{"formula": "RhTi5S10", "sg": "P-1, triclinic", "xc": "r²SCAN", "elastic constant (C11) [GPa]": 160, "elastic constant (C12) [GPa]": 35.2, "elastic constant (C13) [GPa]": 40.3, "elastic constant (C22) [GPa]": 115, "elastic constant (C23) [GPa]": 41.4, "elastic constant (C33) [GPa]": 142}
{"formula": "CaMnP4O12", "sg": "C2/c", "xc": "r²SCAN+U", "elastic constant (C44) [GPa]": 52.8, "elastic constant (C55) [GPa]": 28.2, "elastic constant (C66) [GPa]": 25.4, "elastic constant (C15) [GPa]": 9.3, "elastic constant (C25) [GPa]": -7.4, "elastic constant (C35) [GPa]": -6.9}